When [WO2Cl2(OH)(H2O)]− in water (distorted octahedral, S = 0) is calculated with B3LYP-D4/C-PCM with no outer waters, the shortest W–Cl bond length is 2.417 Å, the d_max(W–Cl) is 2.585 Å, the shortest bond length from W to oxo is 1.731 Å, the longest bond length from W to oxo is 1.736 Å, the W–OH bond length is 1.939 Å and the W–OH2 bond length is 2.401 Å.